First-principles data

When Ga_{Si} (site 1 of 3) in Zr₂Co₁₂Si₇ (#174) (1 in 14) is calculated with r2SCAN (remark: doubtful: the moment doesn't fit the electron count, so bands are partly filled on this k-mesh), the calculated gap between the highest occupied and lowest unoccupied levels is 0.000 eV. When N substituting for O (next to 1 Cu) in Ba2CuO3 (Immm) (16.7% N) is calculated with PBEsol, the DOS within ~0.4 eV of E_F is 0.288 states/eV per atom. When a (110)-oriented surface of ScHfP₂ (#141) (7.4 Å film) is calculated with PBEsol, the DOS within ~0.2 eV of E_F is 0.498 states/eV per atom. When neutral V_{Au} (site 2 of 3) in Au₅Ag₆Cu (#71) (36-atom cell) is calculated with PBEsol, the DOS within ~0.4 eV of E_F is 0.272 states/eV per atom. When LiTlZnSe₂ (#12) is calculated with MACE-MPA-0 (machine-learned potential), the minimum optical phonon frequency ω_min at the Γ point (imaginary modes negative) is 24.42 cm-1. When Mg substituting for Al in Pt3Al (I4/mcm) (25% Mg) is calculated with LAK, the DOS within ~0.4 eV of E_F is 0.609 states/eV per atom. When Zr₆N₆Te₂S (#162) is calculated with LDA (remark: doubtful: it includes the strain energy of another functional's geometry), the mixing enthalpy with respect to P3̄m1 Zr₂N₂Te and P3̄m1 Zr₂N₂S is 41.99 meV atom⁻¹. When neutral V_{As} (site 3 of 3) in Al₇P₂As₃Sb₂ (#160) (56-atom cell) is calculated with DSH, the calculated gap between the highest occupied and lowest unoccupied levels is 0.000 eV. We ran r2SCAN on neutral V_{Cu} in YCo₃Cu₂ (#191) (36-atom cell) and found that its mean outward relaxation of the nearest neighbours around the defect is -0.016 Å and its largest displacement of a host atom is 0.225 Å. We ran HSE06 on a (100) film of ZrS (zirconium monosulfide) (about 9 Å thick) and found that its electron work function is 3.14 eV. We ran HSE06 on Y_{La} (9-fold site) in La₄NiGa₃ (#25) (1 in 16) and found that its DOS within ~0.4 eV of E_F is 0.703 states/eV per atom. We ran MACE-MPA-0 (machine-learned potential) on ScPd4ZnIn2 (Immm) (remark: doubtful: it relaxed to a cell whose proportions differ from the given one's by over 8%) and found that its mean atomic volume is 17.0 Å³/atom. We ran HSE06 on S_{N} (site 2 of 2) in 413 MAX phase Ti₄AlN₃ (4.17% S) and found that its calculated gap between the highest occupied and lowest unoccupied levels is 0.000 eV. When the (110) surface of MnFe3PtNi3 (P4mm) (3.7 Å film) is calculated with WC (remark: doubtful: it includes the strain energy of another functional's geometry), the surface formation energy is 2.62 J/m². When Sr_{Ba} in Ba₂CoSi₂O₇ (#113) (25% Sr) is calculated with HSE06, the cell parameter a is 8.192 Å, the c-axis lattice parameter is 5.347 Å, the average bond length at the dopant site (8 nearest neighbors) is 2.686 Å and the change in cell volume per atom is -2.353 %. We ran HSE06 on Sr₅SSe₄ (#139) and found that its cell parameter a is 4.403 Å, its c-axis lattice parameter is 31.12 Å, its ρ is 4.327 g/cc, its average nearest-neighbor distance is 3.083 Å and its average distance d_avg from S to the 6 nearest atoms is 3.088 Å. We ran r2SCAN on Co_{Ni} (site 2 of 3) in Fe₃Pt₂Ni₅ (#123) (20% Co) and found that its DOS within ~0.4 eV of E_F is 0.892 states/eV per atom, its spin polarization near the Fermi level is -60.87 %, its net spin magnetic moment per cell is 13.98 μ_B and its largest on-site spin moment is 3.005 μ_B. When a neutral Sn-on-Zn antisite in BaCaZn2Sn2 (P-3m1) (24-atom cell) is calculated with PBEsol (remark: doubtful: it relaxed to a cell whose proportions differ from the given one's by over 8%), the DOS within ~0.4 eV of E_F is 0.352 states/eV per atom. We ran LDA on Cl_{O} (site 3 of 4) in shortite Na₂Ca₂C₃O₉ (11.1% Cl) and found that its net spin magnetic moment per cell is 1 μ_B and its largest on-site spin moment is 0.293 μ_B. We ran DSH on Ag substituting for Mg (site 3 of 3) in Mg5ZnO6 (R3) (1 in 20) and found that its calculated gap between the highest occupied and lowest unoccupied levels is 3.887 eV, its net spin magnetic moment per cell is 1 μ_B and its largest on-site spin moment is 0.488 μ_B. When Sr2UNiO6 (Fm-3m) is calculated with HSE06 (remark: doubtful), the hole effective mass m_h* harmonically averaged over directions is 1.179 m0, the Hill shear modulus is 55.27 GPa, the Hill-averaged Young's modulus is 145.6 GPa, the stiffness matrix element C11 is 211.9 GPa, the stiffness matrix element C12 is 92.66 GPa and the stiffness matrix element C44 is 52.54 GPa. When a sheet of Hf₂TiSe₄Te₂ (#8) (1 layer) is calculated with MS-B86bl, the calculated energy gap is 0.00 eV. When a (001)-oriented surface of Pd₅Se₂ (#15) (8.2 Å film) is calculated with r²SCAN+SOC, the electron work function is 4.90 eV. When Au_{Cu} in GeCu₂O₄ (#15) (1 in 8) is calculated with r²SCAN+rVV10 (remark: doubtful: the moment doesn't fit the electron count, so bands are partly filled on this k-mesh), the calculated maximum bandgap in the neighbourhood of the Fermi energy is 0.689 eV and the calculated gap between the highest occupied and lowest unoccupied levels is 0.000 eV.